With PBEsol+D3, we obtain for an InGa2P3(110) slab in Cmc21 (7.8-Å-thick slab) an electron affinity (EA) of 3.7 eV.